First-principles data

crystal; space group; method; energy of formation [eV/atom]; measured
rocksalt EuTe; -; PBE; -1.70; formation enthalpy -2.021 eV/atom (rock-salt, 298 K)
ScIrSn; #189; r2SCAN; -0.86; -
Sr13Cu2S5; #156; r2SCAN; -1.22; -
cubic BaPbO3; -; PBE; -1.65; -
TlLaF6; #123; optB86b-vdW; -2.87; -
Cu2MgO4; #13; LDA; -1.29; -
Cs2NiO3; Cmcm; r2SCAN+U; -1.10; -
Mn(OH)3·H2O; #7; r2SCAN; -1.26; -
MnCo2As; #63; r2SCAN; -0.10; -
CrBrCl; Cmc21; r2SCAN+rVV10; -1.21; -
CsLiTiS3; Cmcm; r2SCAN+rVV10; -1.60; -
CdGa4Sb4S; #160; r2SCAN+rVV10; -0.31; -
K2PtTe2; #71; PBE; -0.81; -
La2O2Te; #139; r2SCAN; -3.31; -
Cr2B2O5; #65; r2SCAN+U; -2.24; -
SrYAu2Si2; #187; r2SCAN; -0.80; -
Ca2CuO2F2; #139; r2SCANh; -2.98; -
half-Heusler ThPtSn; -; r2SCAN+rVV10; -1.16; -
Cr3Zn2C; P-3m1; r2SCAN; 0.07; -
Au3TaSe4; #215; r2SCAN+rVV10; -0.29; -
Mg2Co3O5; #2; r2SCAN+U; -1.96; -
PaUTc2; #225; r2SCAN; -0.07; -
V2Mn2Fe; #129; r2SCAN; -0.15; -
CaBe4CN2; #123; r2SCAN+rVV10; -0.91; -